MS-PBEl gives magnesium substituting for silver (Mg$_{\mathrm{Ag}}$) in Ba$_{5}$Ag (space group No. 123) (1-in-4 replacement) a substitution energy of 0.48 eV. hybrid DFT (HSE06) gives tellurium substituting for phosphorus (Te$_{\mathrm{P}}$) (site 2 of 4) in InAl$_{7}$P$_{4}$As$_{4}$ (space group No. 6) (1-in-16 replacement) (remark: doubtful: it includes the strain energy of another functional's geometry) a substitution energy of 1.81 eV. r²SCAN+SOC predicts that indium substituting for antimony (In$_{\mathrm{Sb}}$) in Sn$_{4}$SbAs$_{2}$ (space group No. 121) (1-in-5 replacement) has a substitution energy of -0.26 eV. DFT (r2SCAN) gives zinc substituting for arsenic (Zn$_{\mathrm{As}}$) in LaPdAs (space group No. 194) (1-in-8 replacement) a substitution energy of 2.55 eV. DFT-PBEsol predicts that silicon substituting for gallium (Si$_{\mathrm{Ga}}$) (site 1 of 2) in InGa$_{2}$AlAs$_{4}$ (space group No. 25) (1-in-8 replacement) (remark: doubtful) has a substitution energy of 1.23 eV. rVV10 gives aluminum substituting for platinum (Al$_{\mathrm{Pt}}$) (site 1 of 2) in TiPt$_{4}$Se$_{10}$ (space group No. 164) (1-in-12 replacement) a substitution energy of -1.14 eV. SevenNet-0 (machine-learned potential) gives palladium substituting for aluminum (Pd$_{\mathrm{Al}}$) in RuAl$_{2}$ (space group No. 139) (1-in-18 replacement) a substitution energy of 0.36 eV. TM predicts that Se substituting for Mo in cubic perovskite BaMoO3 (space group Pm-3m) (1 in 8) (remark: doubtful: it includes the strain energy of another functional's geometry) has a substitution energy of 5.42 eV. DFT (r2SCAN) gives rhenium substituting for platinum (Re$_{\mathrm{Pt}}$) in Cu3Au-type PtCu$_{3}$ (1-in-8 replacement) a substitution energy of 2.81 eV. hybrid DFT (HSE06) predicts that Mn substituting for Ga in chalcopyrite CuGaTe2 (space group I-42d) (1 in 10) (remark: doubtful: it includes the strain energy of another functional's geometry) has a substitution energy of 0.21 eV. DFT-PBEsol gives Zn substituting for In in LaNiIn (space group P31m) (1 in 9) a substitution energy of 0.47 eV. DFT (r2SCAN) gives W substituting for Mo in Ta3Mo2Rh (space group P4/mmm) (1 in 8) a substitution energy of 0.25 eV.